DFT results

DFT-PBE run on Ge2Sb2Se2Te2S [Cm] (remark: doubtful: the cell and its end members may not have kept one structure) finished: enthalpy of mixing ΔH_mix from the Cm end members Ge2Sb2Se2Te3 and Ge2Sb2Se2S3 = 23.07 meV/atom
DFT-PBE run on Ge2Sb2Se2TeS2 [Cm] (remark: doubtful: the cell and its end members may not have kept one structure) finished: enthalpy of mixing ΔH_mix from the Cm end members Ge2Sb2Se2Te3 and Ge2Sb2Se2S3 = 13.87 meV/atom